Computed values

Al₃Rh₄Mn (Pmmm) | DFT (r2SCAN) | unscreened Drude plasma energy: 3.77 eV | minimum unscreened ħω_p over polarizations: 3.54 eV | total solar absorptance of an opaque surface: 47 % | visible light transmittance of a 10 nm film: 26 % | mean imaginary dielectric constant ε₂ due to interband transitions at wavelengths of 800 to 2500 nm: 28
Al₂La₃Ge₂ (C2/m) | DFT (r2SCAN) | unscreened Drude plasma energy: 2.56 eV | minimum unscreened ħω_p over polarizations: 2.43 eV | energy of the lowest-lying plasmon: 13.19 eV | total solar absorptance of an opaque surface: 50 % | visible light transmittance of a 10 nm film: 25 % | width of the energy range where the principal components of Re ε differ in sign: 0.00 eV
Ba4CuRe2O12 (C2/m) | hybrid DFT (HSE06) | calculated electronic band gap: 3.20 eV
Cs2KMnF6 (I4/mmm) | r2SCAN+U | minimum Mn–F interatomic distance: 1.87 Å | minimum K–F interatomic distance: 2.56 Å | minimum Cs–F interatomic distance: 3.15 Å
ordered W₀.₇₅Mo₀.₂₅Se₀.₅S₁.₅ (P3m1) | r2SCAN+rVV10 | average QTAIM charge of W: 1.35 e | average QTAIM charge of Mo: 1.32 e | average QTAIM charge of Se: -0.56 e | average QTAIM charge of S: -0.71 e
Ni₂La₂O₅ (C2/c) | r2SCAN+U | ∂Eg/∂p: -19.8 meV/GPa | calculated band-gap deformation potential dE_g/d ln V: 2.59 eV | calculated dE_g^dir/d ln V: 1.74 eV | d ln μ/d ln V of the magnetic moment μ: 0.85 | bulk modulus −V(∂P/∂V): 131 GPa
Ta₄CTe₅ (C2/m) | DFT (r2SCAN) | minimum Ta–C interatomic distance: 2.08 Å | minimum Ta–Te interatomic distance: 2.76 Å
Y₃Si₂S₈Br (C2/c) | DFT (r2SCAN) | ΔEf: -1.67 eV per atom